Computed values

Compound; Symmetry; Method; Remark; Frequency of the lowest Γ-point optical mode (negative values denote imaginary frequencies) [cm-1]
Fe1 Hf1 Pd6; P4/mmm; PET-OMat-S (machine-learned potential); not the ground state; 58.04
Br6 Ca2 Mn1; R-3; BEEF-vdW; -; 44.92
Ca1 N2 O8 Zr1; P-3; MACE-MPA-0 (machine-learned potential); -; -107.4
Cd1 P1 Sb1; C2; PET-OMat-S (machine-learned potential); -; 45.87